Computed values

Crystal; System; Functional; Remark; Result
clean (100) surface of TiN; reaction RuO4 → RuO2* + O* + O* (in which further bonds part too), 1.16 nm² periodic slab model; r2SCAN+rVV10; other bonds change too; "Ru–O separation at the saddle point for the bond that breaks 2.93 Å; lower bound on the imaginary frequency along the reaction coordinate at the transition state 162 cm^-1; ΔE_ZPE of the transition state with respect to the isolated reactants -0.02 eV"
Ru(0001) with 1.0 O/nm² on the terrace; etch step *RuO2 + *O → RuO3(g) (the Ru is an adatom, and takes O from the terrace), in-plane supercell area: 1.01 nm2; r2SCAN+rVV10; -; "ruthenium-oxygen distance in the transition-state geometry, for the bond that forms 2.05 Å; Ru–O distance at the saddle point, shorter of two bonds broken by the reaction 2.63 Å; r‡(Ru-O), longer of two cleaved bonds 4.18 Å; ω_imag at the TS, lower bound on its absolute value 117 cm^-1"
amorphous WO₃ surface bearing 4.1 OH groups per square nanometer, a model of the native oxide on W metal; reaction Ru(EtCp)2 → Ru(EtCp)* + EtCp* (Ru(EtCp)2 = bis(ethylcyclopentadienyl)ruthenium), 1.46 nm² periodic slab model; r2SCAN+rVV10; "one patch of a glass that a learned potential made; the saddle covers only part of the step"; "Ru–O separation at the saddle point for the bond that forms 1.96 Å; C–W separation at the saddle point for the bond that forms 2.44 Å; smallest of the 5 scissile ruthenium–carbon bond distances at the transition state 3.26 Å; longest ruthenium–carbon distance in the transition state among the 5 such bonds broken in the reaction 4.43 Å; lower bound on the imaginary frequency along the reaction coordinate at the transition state 83 cm^-1"